DFT results

ordered InP0.75As0.25 (Cm, No. 8), biaxial ε∥ = -0.5%, (010) plane / DFT-r2SCAN / calculated Eg^dir 0.840 eV
HgCdSTe (P-4m2) / DFT-HSE06 / calculated Eg^dir 0.498 eV
BiLiRb2Cl6 (P4/mmm, No. 123), in the Cs2LiBiCl6 lattice / DFT (LDA) / calculated Eg^dir 1.367 eV
gallium monosulfide, two-dimensional structure, +3.6% in-plane biaxial strain / DFT-PBEsol / calculated Eg^dir 1.794 eV
InGaO3 (R32, No. 155), +0.75% [0001] uniaxial strain / HSE06@PBE / calculated Eg^dir 3.333 eV [measured: unstrained InGaO3 (β-Ga2O3 type, C2/m): band gap 3.3 eV (approximate)]
Al2LuYO6 (P-3m1, No. 164), biaxial ε∥ = -1.6%, (0001) plane / DFT-r2SCAN / calculated Eg^dir 4.722 eV
ZrSi3O8 (P3m1) / DFT-r2SCAN / calculated Eg^dir 5.027 eV
ordered In0.5Ga0.5S (P3m1, No. 156), in the InGaSe2 lattice / rev-vdW-DF2 / calculated Eg^dir 0.386 eV
In3PAsSb (Cm, No. 8), biaxial ε∥ = +2.4%, (100) plane / rSCAN (remark: doubtful: the gap is so narrow that the bands may be crossed or inverted) / calculated Eg^dir 0.040 eV
GaAl2P2As (Imm2, No. 44) / HSE06@PBE / calculated Eg^dir 2.289 eV
ordered Si0.5Ge0.25Sn0.25 (P-4m2, No. 115), -2% [001] uniaxial strain / DFT-r2SCAN / calculated Eg^dir 0.385 eV
ordered Mg0.5Zn0.5WO4 (P2, No. 3), biaxial ε∥ = -1%, (001) plane / PBE0@PBE / calculated Eg^dir 5.617 eV
ordered In0.25Ga0.25Al0.5As0.25Sb0.75 (Pm, No. 6) / revPBE (remark: doubtful: the gap is so narrow that the bands may be crossed or inverted) / calculated Eg^dir 0.060 eV
ordered Zn0.5Cd0.5Sn2O3 (Cm, No. 8), biaxial ε∥ = -0.75%, (010) plane / DFT-PBE / calculated Eg^dir 1.441 eV
Al3BN4 (P-43m, No. 215), under biaxial strain of +3.6% in the (001) plane, other dimensions fixed / HSE06@PBE / calculated Eg^dir 4.385 eV
ordered ZnS0.4Se0.4Te0.2 (R3m, No. 160) / DFT-PBE / calculated Eg^dir 0.240 eV